Computed values

Formula & Space group & System & Theory & Remark & Result & measured \\
\hline
amorphous In-Ga-Zn oxide (In:Ga:Zn = 2:1:1) & - & In atom (bonded to 5 O; 3.41 Å from the defect) at interstitial H (charge -1; as H on metal; nearest metals In at 1.7 Å, Zn at 2.3 Å, Ga at 3.0 Å, In at 3.4 Å and In at 3.4 Å) & r2SCAN & such values missed their lab check, which had only other elements; a learned potential made the glass; usually not the lowest form at this charge; the sign means little, as η is near 1 & QCC C_Q for In-115 -92 MHz; EFG asymmetry parameter η 0.94 & - \\
the aqueous half-reaction [WO3(OH)]⁻ + 2 H2O + e⁻ ⇌ [WO(OH)5]²⁻ & - & - & r2SCAN-D4/SMD//B3LYP-D4 with no outer waters and a literature proton hydration energy & the same calculation in ωB97M-V/SMD missed its lab check; the method's mean absolute error on like measurements is 0.26 V & standard reduction potential vs. SHE -2.04 V & - \\
wurtzite AlN with Ca on 8.33% of the cation sites and Si on 8.33% of the cation sites & - & (0001) film at -3% biaxial strain, one quasi-random Al40Ca4Si4N48 cell & PBEsol & not checked against measurements & stiffened longitudinal acoustic velocity along c 10.79 km s⁻¹ & - \\
N on O's site in amorphous In-Ga-Zn oxide (In:Ga:Zn = 1:4:1) & - & at an O site originally bonded to Ga at 1.83 Å, Ga at 1.87 Å, In at 2.25 Å, Fermi level at the conduction band minimum, against ½N2 and ½O2 & HISS & a learned potential made the glass; not checked against measurements, and a related check on crystals missed; a single hole may be bound too weakly; one site in one model & E^f (q = 0) 4.67 eV & - \\
C-doped t-ZrO$_{2}$ (P42/nmc, 6.25% C on cation sites) & - & fully relaxed, single Zr$_{30}$C$_{2}$O$_{64}$ SQS & r2SCAN+rVV10 & the tetragonal cell is distorted, and is tetragonal only on average & density ρ 5.814 g/cm3; effective frequency of the polar phonons 271 cm^-1 & - \\
parallel bilayer of SnSe2 on HfSe2 midway between AbC AbC and AbC BcA stacking & - & stacking sequence read from the bottom up, capital letters denote anions, lattice-matched by strain & HSE06-D3(BJ) on r2SCAN+rVV10 geometries & not checked against measurements; sensitive to the layer spacing, which this method didn't relax & stacking energy relative to AbC AbC 35.84 meV per unit cell & - \\
amorphous SiO_x (x = 1.75) in a supercell of composition Si$_{40}$O$_{70}$ & - & one H2 molecule, at rest in the lowest-energy site of one cell, centered 3.14 Å from the nearest atom of the pristine glass, shortest contact H–O 2.94 Å & r2SCAN+rVV10 & the glass is a bond-switching model & q$_{Bader}$(molecule) 0.01 e; intramolecular bond distance 0.747 angstrom; maximum host-atom displacement 0.02 angstrom; strain energy E$_{strain}$ of the host glass 0.00 eV & - \\
borosilicate glass with four B to 15 Si (modelled as Si30B8O72) & - & one H2 molecule & transition-state theory on r2SCAN+rVV10 & not checked against measurements; the glass is a bond-switching model; uncertain by an order of magnitude or more; a real film may be far more permeable; in some cells one of the path's saddles is unconfirmed, so the barrier may be too low & log10 of the permeation coefficient in mol/(m·s·Pa) (low-pressure limit, 25 °C, median of 5 cells) -20.0; log10 of the permeation coefficient in mol/(m·s·Pa) (low-pressure limit, 200 °C, median of 5 cells) -17.4; log10 of the permeation coefficient in mol/(m·s·Pa) (low-pressure limit, 400 °C, median of 5 cells) -16.1; log10 of the permeation coefficient in mol/(m·s·Pa) (low-pressure limit, 900 °C, median of 5 cells) -14.6 & - \\
the reaction SiBr2I2* → SiBr2I* + I* on Si-terminated hexagonal MoSi2(10-11) & - & - & optB88-vdW//rev-vdW-DF2 & not checked against measurements; the surface itself rearranges & energy of reaction with all species adsorbed separately -1.35 eV & - \\
Al$_{2}$Cu & I4/mcm & bound I–vacancy pair, with the vacancy on the Cu site,, I with 3 Cu and 10 Al neighbors, one Al leaving its site to form the antisite Al_Cu, incl. vacancy formation, μ_I from HI consumed and H$_{2}$ released, μ_Cu from pure Cu & r2SCAN & not checked against measurements & solution energy E$_{sol}$ excluding zero-point energy 3.68 eV; heat of solution with zero-point correction 3.69 eV & - \\
3-layer stack of GaS in AbbA BccB CbbC stacking & - & stacking sequence read from the bottom up, capital letters denote anions & rev-vdW-DF2 & not checked against measurements & interplanar spacing across the van der Waals gap between layers 1 and 2 from the bottom 3.121 angstrom; interplanar spacing across the van der Waals gap between layers 2 and 3 from the bottom 3.153 angstrom & - \\
the gas-phase dissociative electron attachment e⁻ + Hf(NMe2)2(OEt) → Hf(NMe2)(OEt) + NMe2⁻ & - & - & r2SCAN-D4//ωB97X-D3(BJ) & not checked against measurements & thermodynamic energy threshold E$_{thr}$ at 0 K 3.56 eV & - \\
shorted MIM structure with TiN(001) plates and a (001)-oriented P4mm KNbO$_{3}$ insulator & - & 17 cation planes thick, ending in KO, rock-salt TiN strained to fit the film, abrupt single-domain model, polarity named as it started, planes counted from the interface that the polarization points away from & r2SCAN+rVV10 & not checked against measurements; the electrode is strained by up to 6.0%; the film lost most of its polarization as it relaxed & average cation Bader charge in cation layer 7 0.83 e; average cation Bader charge in cation layer 8 2.82 e; average cation Bader charge in cation layer 9 0.83 e; average cation Bader charge in cation layer 10 2.80 e; average cation Bader charge in cation layer 11 0.83 e; average cation Bader charge in cation layer 12 2.81 e & - \\
β-Si$_{3}$N$_{4}$ & - & Pt$_\text{Si}$, total magnetic moment 1 μB for q = +1 and 0 μB for q = 0 & DD-r2SCAN & a lower electronic state was found; such values missed their lab check & emission FWHM at 0 K for electron capture in charge state +1 0.50 eV; emission FWHM at 0 K for hole capture in charge state 0 0.48 eV & - \\
HCl adsorbed on bare cubic TaN(100), distorted & - & coverage 0.65 per nm², reacted: split into Cl (on Ta) and H (on Ta), 1 Cl-H bond opened & RPBE & the thin slab distorts; the surface is metastable, as it has a lower form & shortest bond from adsorbate Cl to surface Ta 2.42 angstrom & - \\
gas-phase reaction La(vinyl)Cl2 → LaCl2 + vinyl & - & - & a collision-limit estimate on ωB97M(2)//PBE0-D3(BJ) & not checked against measurements & common logarithm of an upper bound on the high-pressure-limit rate constant in s⁻¹ at 200 °C -18.9; common logarithm of an upper bound on the high-pressure-limit rate constant in s⁻¹ at 300 °C -12.3; common logarithm of an upper bound on the high-pressure-limit rate constant in s⁻¹ at 400 °C -7.7 & - \\
non-crystalline In–Ga–Zn oxide with [In]:[Ga]:[Zn] = 10:1:1 & - & In atom (bonded to 4 O and 1 H; to 5 O without the defect; 2.01 Å from the defect) at an O vacancy holding one H (charge +1; as H on metal; the missing O was bonded to 4 In; nearest metals In at 2.2 Å, In at 2.2 Å, In at 2.5 Å, In at 3.1 Å and Zn at 3.4 Å) & r2SCAN & not checked against measurements; a learned potential made the glass; without the cell's charged background, about 0.2 eV higher per unit of positive charge; with the core hole its sign may differ & In 1s BE shift (initial state only) vs. mean In BE of the defect-free film 0.20 eV; initial-state In 1s core-level shift (CLS) from the same atom's binding energy in the pristine structure 0.40 eV & - \\
gas-phase dipolar dissociation e⁻ + Cu(NH$_{3}$) → NH$_{3}$⁺ + Cu⁻ + e⁻ & - & - & r2SCAN-D4//ωB97X-D3(BJ) & not checked against measurements & thermodynamic energy threshold E$_{thr}$ at 0 K 9.41 eV & - \\
InGaZnO4 (R3m) with Lu on 11.1% of the In sites (1.4×10²¹ cm⁻³) & - & crystal with Ga and Zn in separate layers, periodic array of neutral dopants, at the undoped r2SCAN lattice, no spin-orbit coupling & r2SCAN & not checked against measurements & host-core-aligned shift of the valence band maximum (VBM) with doping -0.007 eV; VBM spectral weight 99 %; fraction of the valence band edge state on lutetium 0.1 %; CBM energy of the doped crystal relative to the pristine CBM, after alignment at the host cores 0.121 eV; unfolded weight at the conduction band edge E$_{c}$ 98 %; lutetium character of the conduction band edge 1.3 % & - \\
gas-phase reaction Ga(OtBu) → Ga + OtBu & - & - & a collision-limit estimate on r2SCAN-D4//PBE0-D3(BJ) & not checked against measurements & common logarithm of an upper bound on the high-pressure-limit rate constant in s⁻¹ at 200 °C -27.2; common logarithm of an upper bound on the high-pressure-limit rate constant in s⁻¹ at 300 °C -19.6; common logarithm of an upper bound on the high-pressure-limit rate constant in s⁻¹ at 400 °C -14.2 & - \\
antipolar Pbca-HfO$_{2}$ with 6.25% of the host cations replaced by gadolinium and 1.56% of the oxygen sites left vacant to compensate & - & fully relaxed, single Hf$_{30}$Gd$_{2}$O$_{63}$ SQS & r2SCAN+rVV10 & not checked against measurements & short lattice constant of the pseudocubic cell 5.027 angstrom; length of the middle pseudocubic axis 5.074 angstrom; length of the longest pseudocubic cell edge 5.239 angstrom & - \\
Si$_{36}$N$_{22}$C$_{28}$H$_{54}$ model of a-SiCN:H at 39 at% H & - & reaction Si-C + NH3 → Si-NH2 + H-C of one molecule with one Si-C bond, single typical site prior to adsorption: bond length 1.85 Å, Si to be attacked with 1 N and 3 C neighbors, departing C with 1 H and 3 Si neighbors at 104°, 111° and 116° to the bond & r2SCAN+rVV10 & the glass is a bond-switching model & Bader atomic charge Q of the attacked silicon centre 2.87 e; atoms-in-molecules (AIM) net charge of the leaving carbon -2.12 e & - \\
metathesis reaction SiCl$_{4}$ + AlH(CH$_{3}$)$_{2}$ → SiHCl$_{3}$ + Al(CH$_{3}$)$_{2}$Cl in the gas phase & - & - & ωB97X-D3(BJ) & - & distance between the newly bonded Si and H atoms in the first product 1.47 angstrom; MBO of the newly formed Si–H bond in product 1 0.94; first product's Hirshfeld charge on silicon 0.35 e; length of the newly formed Al–Cl bond in the second product 2.11 angstrom; Mayer's bond order for the new aluminum-chlorine bond in the second-listed product 1.14; Hirshfeld (stockholder) charge on the second product's Al atom 0.58 e & - \\
HfCl4 adsorbed on bare monoclinic WO3(001) & - & coverage 0.92 per nm², intact & rev-vdW-DF2//r2SCAN+rVV10 & not checked against measurements & adsorption energy (negative if bound) -1.20 eV & - \\
ZrSi2 & Cmcm & (111) surface, outer planes as cut: Zr/Zr/Si/Si2 at depths of 0.0/0.7/0.9/1.7 Å, axes: 3.7 × 14.8 × 3.7 Å & RPBE//rev-vdW-DF2 & not checked against measurements & work function Φ 2.71 eV & ZrSi2 (Cmcm): work function = 3.9 eV (approximate mid-value of reported values) \\
amorphous Al$_{2}$O$_{3}$ MIM capacitor with Pt(111) electrodes & - & Al atom (bonded to 5 O at 1.81 to 2.02 Å; 3.9 Å into the amorphous Al2O3 from the electrode's outer plane) in a stack & PBEsol ΔSCF on r2SCAN geometries & atoms' shifts narrowly missed their lab check; one small model of the interface; the shift's zero is unsure by a few tenths of an eV; the frozen core made Al's shifts 12% off in test molecules & Al 2p peak shift toward higher binding energy from the average position in a-Al$_{2}$O$_{3}$ at 3 to 5.5 Å from the metal surface 0.25 eV; Al 2p BE shift excluding final-state screening, referenced to the mean line of the amorphous Al$_{2}$O$_{3}$ region 3 to 5.5 Å from the metal 0.15 eV; Al 2p binding-energy shift due to final-state effects (reference: average line in amorphous Al$_{2}$O$_{3}$, 3 to 5.5 Å from the metal) 0.10 eV & - \\
model Ru native oxide: disordered RuO$_{2}$ overlayer on Ru(0001), 3.8 OH per nm² & - & reaction O-H* + RuO4 → O-RuO3(OH)*, 1.57 nm² surface unit cell, gas-phase pressure of 10 Pa & transition-state theory on optB88-vdW//r2SCAN+rVV10 & r2SCAN+rVV10 missed its lab check on sticking probabilities; its electronic state is in doubt; one patch of a glass that a learned potential made; other bonds change too & log10 k$_{r}$ (reverse reaction, k$_{r}$ in s⁻¹) at 250 °C 3.8 & - \\
the reaction CH3CHCHC* → CH3CCHC* + H* on Co/Si-terminated CoSi(100) & - & - & harmonic transition-state theory on rev-vdW-DF2 & this method missed its lab check on barriers & log10(k$_{f}$/s⁻¹) at 200 °C 6.4; log10(k$_{f}$/s⁻¹) at 300 °C 7.6; log10(k$_{f}$/s⁻¹) at 400 °C 8.5; log10 k$_{b}$ (s⁻¹ per site, unit coverages) at 300 °C 8.3 & - \\
a regular Ga-O bond near the interface of amorphous SiO2 on β-Ga2O3(-201) & - & 0.0 Å into the β-Ga2O3 from interface 1, total charge 0, reaction: Ga-O + H2 → Ga-H + H-O & HISS & one path at one site in one model; the bonds that change differ from those named; not checked against measurements & IS energy referenced to the separated reactants, neutral site and gas-phase H$_{2}$ 0.62 eV; saddle-point energy relative to the neutral site and H$_{2}$ at infinite separation 0.67 eV; final-state energy, E$_{FS}$, with the bare neutral site and H$_{2}$ in the gas phase as the energy zero -0.47 eV & - \\
amorphous SiO$_{2}$ film surface with an areal OH density of 4.1/nm² & - & reaction O-H* + HfCp2Cl2 → O-Hf(C5H5)2Cl* + HCl (HfCp2Cl2 = dichlorobis(cyclopentadienyl)hafnium), 1.45 nm² surface unit cell, gas-phase pressure of 10 Pa & transition-state theory on r2SCAN+rVV10 & this method missed its lab check on sticking probabilities; a lower path may exist; one patch of a glass that a learned potential made; the slab has a lower form & log10 k$_{r}$ (reverse reaction, k$_{r}$ in s⁻¹) at 250 °C 10.5; log10 of the reaction probability per surface collision at 250 °C -3.0 & - \\
the aqueous reaction CH3C(O)OOH + GeH(OH)(GeH3)2 → CH3COOH + GeH(OH)(GeH3)(OGeH3) & - & undissociated molecules at 1 mol/L in pure water, no explicit solvent & DLPNO-CCSD(T)/CBS//B3LYP-D4 plus ωB97M-V/SMD solvation & checked against only a few measurements & reaction Gibbs energy Δ$_{r}$G at 25 °C -374.3 kJ mol⁻¹ & - \\
elementary step HCHO* → HCO* + H* on CH-covered Ir(111) with 3.9 preadsorbed CH per nm² & - & supercell area of 1.03 nm² & RPBE//rev-vdW-DF2 & the saddle is mainly another motion than the bond's breaking; the clean surface's value is doubtful & ΔE$_{TS}$ relative to the clean surface (gas-phase reference for both) 0.25 eV & - \\